DFT results

We ran DFT-PBEsol on the (0001) surface of trigonal As₂Sr₃ (space group P3̄m1) (d_slab = 6.7 Å) and found that its theoretical smallest direct gap is 1.541 eV.

We ran DFT (LDA) on the (1 1 0) surface of tetragonal MgN₂Zr (space group I4₁/amd) (d_slab = 7.9 Å) and found that its theoretical smallest direct gap is 0.682 eV.

We ran DFT (r2SCAN) on the (0 1 0) surface of orthorhombic Al₃As₄Ga₂Sb (space group Imm2) (d_slab = 8.2 Å) and found that its theoretical smallest direct gap is 1.280 eV.

We ran AM05 on tetragonal F₅K₂NaOTi (space group I4mm) and found that its theoretical smallest direct gap is 4.311 eV.